| Crystal | Space group | Case | Functional | Remark | Result |
|---|---|---|---|---|---|
| wurtzite GaN | P6$_{3}$mc, hexagonal | pair made of As incorporated on the N sublattice and F incorporated on the N sublattice (As$_{N}$–F$_{N}$), net magnetization 1 μB (q = +1), 0 μB (q = 0) | DFT (r2SCAN) | one charge is never the lowest (negative U) | ΔQ in the one-dimensional configuration coordinate diagram (+1/0) 3.08 amu^½ Å; maximum atomic displacement between charge states +1 and 0 0.29 Å |
| diamond cubic Si | - | pair made of substitutional Pt and substitutional Se (Pt$_{Si}$–Se$_{Si}$), net magnetization 1 μB (q = +1), 2 μB (q = 0) | hybrid DFT (HSE06) | the spin is unsure | ΔQ in the one-dimensional configuration coordinate diagram (+1/0) 1.58 amu^½ Å; maximum atomic displacement between charge states +1 and 0 0.09 Å |
| zinc-blende ZnSe | - | antisite Se on the Zn sublattice (Se$_{Zn}$), net magnetization 0 μB (q = 0), 1 μB (q = -1) | DFT (r2SCAN) | - | ΔQ in the one-dimensional configuration coordinate diagram (0/-1) 8.22 amu^½ Å; maximum atomic displacement between charge states 0 and -1 0.70 Å |
| cubic CaF$_{2}$ | - | Y incorporated on the Ca sublattice (Y$_{Ca}$), spin magnetic moments of 1 and 0 μB in charge states 0 and -1, respectively, metastable in charge state 0 | HISS | one charge is never the lowest (negative U) | ΔQ in the one-dimensional configuration coordinate diagram (0/-1) 2.72 amu^½ Å; maximum atomic displacement between charge states 0 and -1 0.37 Å |
| 4H-SiC | P63mc | Si on C's site next to interstitial O, on the hexagonal site of C, net spin 1 μB at charge -1 and 0 μB at charge -2 | DD-r2SCAN | one charge is never the lowest (negative U) | ΔQ in the one-dimensional configuration coordinate diagram (-1/-2) 1.99 amu^½ Å; maximum atomic displacement between charge states -1 and -2 0.25 Å |
| orthorhombic HfO$_{2}$ | Pca2$_{1}$, orthorhombic | C incorporated on the O sublattice (C$_{O}$), at the O site with 4 Hf neighbors (average distance 2.18 Å), spin moment 0 μB in the +2 charge state and 1 μB in the +1 charge state, with the +2 charge state in a metastable structure | HISS | - | ΔQ in the one-dimensional configuration coordinate diagram (+2/+1) 3.57 amu^½ Å; maximum atomic displacement between charge states +2 and +1 0.29 Å |
| oxygen interstitial (O_i) in the vicinity of the SiO$_{2}$–4H-SiC(11$\bar{2}$0) interface | - | in 4H-SiC at 7.4 Å from interface 2, charge-dependent bonding: 1 C + 1 Si (0), 4 Si (-2) | hybrid DFT (HSE06) | one site in one model; a metastable level; this method missed its lab check; includes rebonding | ΔQ = (Σ m$_{i}$ ΔR_i²)^½ between charge states -1 and -2 10.5 amu^½ Å |
| zinc-blende GaP | F$\bar{4}$3m, cubic | Pt incorporated on the Ga sublattice (Pt$_{Ga}$), net magnetization 0 μB (q = -1), 1 μB (q = -2) | HISS | the spin is unsure | ΔQ in the one-dimensional configuration coordinate diagram (-1/-2) 4.41 amu^½ Å; maximum atomic displacement between charge states -1 and -2 0.21 Å |
| wurtzite AlN | P6$_{3}$mc, hexagonal | Cr incorporated on the Al sublattice (Cr$_{Al}$), net magnetization 1 μB (q = +2), 2 μB (q = +1) | hybrid DFT (HSE06) | - | ΔQ in the one-dimensional configuration coordinate diagram (+2/+1) 0.80 amu^½ Å; maximum atomic displacement between charge states +2 and +1 0.07 Å |
| interstitial H near the interface of Al2O3 on cation-terminated In0.5Ga0.5As(001) | - | 0.4 Å into the amorphous Al2O3 from interface 1, the upper cation-terminated (001) face of In0.5Ga0.5As against Al2O3, bonded to 1 O at charge +1, bonded to 1 In at charge -1 | hybrid DFT (HSE06) | one site in one model; one charge is only metastable; includes a wider rearrangement of the stack; not converged with the cell's size; this method missed its lab check; includes rebonding | ΔQ = (Σ m$_{i}$ ΔR_i²)^½ between charge states +1 and -1 18.7 amu^½ Å |
| hexagonal La2O3 | P-3m1 | Co on La's site, net spin 5 μB at charge +1 and 4 μB at charge 0 | DFT (r2SCAN) | - | ΔQ in the one-dimensional configuration coordinate diagram (+1/0) 2.39 amu^½ Å; maximum atomic displacement between charge states +1 and 0 0.13 Å |
| rutile GeO$_{2}$ | - | Cd incorporated on the Ge sublattice (Cd$_{Ge}$), net magnetization 1 μB (q = -1), 0 μB (q = -2) | DFT (r2SCAN) | - | ΔQ in the one-dimensional configuration coordinate diagram (-1/-2) 0.89 amu^½ Å; maximum atomic displacement between charge states -1 and -2 0.05 Å |